Crystal	Symmetry	System	Functional	Remark	Result
tetragonal ZnMgHg₂Se₄	I4̄	-	HSE12s	-	harmonic mean of the directional hole effective masses 0.369 m₀
SnSi4	Imm2	In substituting for Sn, 1 in 10	DFT-PBEsol	doubtful: it relaxed to a cell whose proportions differ from the given one's by over 8%	theoretical energy of the lowest unoccupied state relative to the highest occupied state 0.000 eV